Simulation summary

r2SCAN+U run on CdNpF6 [Fm-3m] finished: energy above the convex hull = 61 meV per atom, crystallographic density Dx = 4.55 g/cm³
DFT (r2SCAN) run on LaRhIr2Ga4 [R-3m] finished: mean Bader atomic volume of lanthanum = 23.0 Å³, mean Bader atomic volume of rhodium = 15.4 Å³, mean Bader atomic volume of iridium = 22.5 Å³, mean Bader atomic volume of gallium = 13.8 Å³
r2SCAN+U+rVV10 run on KTlV2Br8 [R-3] finished: conduction-band density-of-states effective mass = 16 m_0, electron effective density of states (Nc) at 300 K = 1.5e+21 cm⁻³, E(next same-spin CB) − E(lowest CB) = 0.03 eV, mh = 13 m_0, mh* (DOS) = 13 m_0, hole effective density of states (Nv) at 300 K = 1.1e+21 cm⁻³
DFT (r2SCAN) run on Rb2ZrMo3O12 [C2/c] finished: average electron effective mass = 2.10 m_0